formula  symmetry  system  functional  remark  result
As3 Bi4  R3̄m  Sb_{Bi} center (3-fold site), 1 in 16  BEEF-vdW  doubtful: the cells may differ in a second way, such as a distortion that only some of them made, so their differences needn't come from the stated change  DOS near EF (about ±0.4 eV) 0.430 states/eV per atom
Cd1 S4 Yb2  I4₁/amd  -  rev-vdW-DF2  -  DOS near EF (about ±0.4 eV) 0.004 states/eV per atom
Ir1 La1 O1 Sb1  P4/nmm  Sb_{Ir}⁰ center, 32-atom cell  optB88-vdW  -  DOS near EF (about ±0.4 eV) 0.314 states/eV per atom
YPd4Al3  R-3m  neutral Pd vacancy (14-fold site), 32-atom cell  HISS  -  DOS near EF (about ±0.4 eV) 0.323 states/eV per atom
Mg1 S8 Ti4  R3̄m  -  AM05  -  DOS near EF (about ±0.4 eV) 0.504 states/eV per atom
Al2 Cu1 Mo5  P4̄m2  -  GGA-PBEsol  -  DOS near EF (about ±0.4 eV) 0.627 states/eV per atom
C1 Hf1 N2 Ti2  P3̄m1  -  HISS  -  DOS near EF (about ±0.4 eV) 0.252 states/eV per atom
CuTi2Sb3  P-4m2  Sn substituting for Sb (5-fold site), 1 in 12  HSE  -  DOS near EF (about ±0.4 eV) 0.463 states/eV per atom
Au6 Pd1 Ti1  C2/m  -  HISS  -  DOS near EF (about ±0.4 eV) 0.375 states/eV per atom
Ba2MgZn3Al4  P-4m2  -  r²SCAN  -  DOS near EF (about ±0.4 eV) 0.483 states/eV per atom
Co1 Cu5 Y6  Immm  -  r2SCAN+rVV10  -  DOS near EF (about ±0.4 eV) 0.662 states/eV per atom
YZn2Ga2  P4/nmm  -  HSE  -  DOS near EF (about ±0.4 eV) 0.213 states/eV per atom
As1 Ge1 Sc4 Te2  P2/m  Al_{As} center, 1 in 4  HSE  -  DOS near EF (about ±0.4 eV) 0.212 states/eV per atom
Hf1 Mn3 Nb1 Ti1  I4/mmm  -  DFT-LDA  -  DOS near EF (about ±0.4 eV) 0.985 states/eV per atom; near-EF spin polarization -25.93 %; maximum local spin moment 1.209 μB
Mo3 Si4  I4/mmm  -  HSE  -  DOS near EF (about ±0.4 eV) 0.214 states/eV per atom
Ga1 In1 N2 Sc4  P6̄m2  Se_{N} center, 1 in 8  HSE  -  DOS near EF (about ±0.4 eV) 0.377 states/eV per atom
WAs2  C2/m  Sn substituting for W, 8.33% Sn  MS-PBEl  -  DOS near EF (about ±0.4 eV) 0.416 states/eV per atom
Au1 Ga3 Ti4  P4/mmm  In_{Ga} center (site 2 of 2), 1 in 12  BEEF-vdW  -  DOS near EF (about ±0.4 eV) 0.829 states/eV per atom
Al5 V4  I4/mmm  Mn_{V} center, 1 in 12  BEEF-vdW  -  DOS near EF (about ±0.4 eV) 0.786 states/eV per atom; near-EF spin polarization 2.60 %; net spin magnetic moment per cell 3.007 μB; maximum local spin moment 2.830 μB
Mo2NiPd11Zn2  I4/mmm  -  r²SCAN  -  DOS near EF (about ±0.4 eV) 0.580 states/eV per atom; mixing energy relative to MoPd₆Zn and MoNi₆Zn in the P4/mmm structure -1.914 meV atom⁻¹
Al1 Ca2 Ge4 Pt3  P4̄m2  Geᵢ⁰ center, 30-atom cell  HSE  -  DOS near EF (about ±0.4 eV) 0.299 states/eV per atom
Cu3 Ga2 Hf2 Ni1  P3m1  Cu_{Ga}⁰ center (next to 6 Cu), 32-atom cell  GGA-PBEsol  -  DOS near EF (about ±0.4 eV) 0.483 states/eV per atom
Ca2Pd3Ga  R-3m  neutral Ga-on-Pd antisite, 24-atom cell  HISS  -  DOS near EF (about ±0.4 eV) 0.305 states/eV per atom
Ge2 Si1 Y6 Zn3  C2/m  -  r²SCAN  -  DOS near EF (about ±0.4 eV) 0.481 states/eV per atom; Voigt–Reuss–Hill shear modulus 35.26 GPa; aggregate Young's modulus Y (VRH) 91.02 GPa; mixing energy relative to Y₂ZnSi and Y₂ZnGe in the P4/mmm structure 0.036 meV atom⁻¹; ν_VRH 0.291; polycrystalline longitudinal elastic wave velocity vl 4.605 km/s
C4 Mo2 Ta1 W1  P3m1  B_{C} center (next to 3 Ta and 3 W), 1 in 16  HSE12  -  DOS near EF (about ±0.4 eV) 0.263 states/eV per atom
C7 Hf6 Nb1  R3̄m  V_{Hf}⁰ center (site 2 of 3), 42-atom cell  r2SCAN+SOC  -  DOS near EF (about ±0.4 eV) 0.258 states/eV per atom
Ag5 In1 Zn1  P4/mmm  Mg_{In} center, 1 in 4  WC  -  DOS near EF (about ±0.4 eV) 0.313 states/eV per atom
V2WMoS8  P3m1  neutral Mo-on-V antisite (site 1 of 2), 36-atom cell  rVV10  -  DOS near EF (about ±0.4 eV) 0.300 states/eV per atom; near-EF spin polarization -18.67 %; net spin magnetic moment per cell 3.168 μB; maximum local spin moment 0.803 μB
PdF3  P321  -  SOGGA  -  DOS near EF (about ±0.4 eV) 0.500 states/eV per atom
Hf3 N6 Sc2 Y1  C2/m  -  r²SCAN  -  DOS near EF (about ±0.4 eV) 0.233 states/eV per atom
Ge1 S2 Sc4  P2₁/m  -  HSE  -  DOS near EF (about ±0.4 eV) 0.462 states/eV per atom
NiAs-type niobium monosulfide  -  W_{Nb} center, 1 in 24  r2SCAN+SOC  -  DOS near EF (about ±0.4 eV) 0.605 states/eV per atom